Crystal; Space group; Case; Method; Volume [A^3/atom]
Ba2SnTiO6; P4/mmm; -1.5% biaxial strain in the (110) plane; rigid-ion Morse (force field); 13.2